MgAu2O4 (I41/a) by r2SCAN+D3(BJ) => mean electronic dielectric constant ε∞ 6.779, polarization-averaged long-wavelength refractive index 2.604
Pb4SnSTe4 (R-3m, rhombohedral), +2% biaxial strain in the (10-10) plane by PBEsol (remark: doubtful: the gap is so narrow that the bands may be crossed or inverted) => theoretical energy band gap 0.1 eV
Na2Hf2O5 (C2/m, monoclinic) by PBEsol => formation energy per atom -2.8 eV per atom
Na2InSbIBr5 (P1, triclinic) by MACE-MPA-0 (machine-learned potential) => G_VRH 4.71 GPa, Young's modulus (Voigt–Reuss–Hill average) 12.77 GPa, highest phonon frequency at q = 0 for the cell used in the calculation 158.5 1/cm, energy of mixing ΔE_mix (reference states: Na2InSbI6 and Na2InSbBr6, both in space group R3) 5.172 meV per atom, ν_VRH 0.355, isotropic aggregate VP 2.386 km s⁻¹
SrLaPt2Zn2 (P-3m1, trigonal) by PBEsol => c44 23.57 GPa, ν_VRH 0.405, isotropic aggregate VP 3.148 km s⁻¹, S-wave velocity of the polycrystalline material 1.257 km s⁻¹, Debye temperature from elastic constants 150.7 K
SrCaAlNbO6 (F-43m) by r2SCAN (remark: doubtful: the cell and its end members may not have kept one structure) => energy of mixing ΔE_mix (reference states: Sr2AlNbO6 and Ca2AlNbO6, both in space group Fm-3m) 3.262 meV per atom
TiPtAu (P4/nmm, tetragonal) by AM05 => formation energy per atom -0.7 eV per atom
K2NaRhH6 (P-3m1, trigonal) by rev-vdW-DF2 => conduction-band effective mass 0.77 m0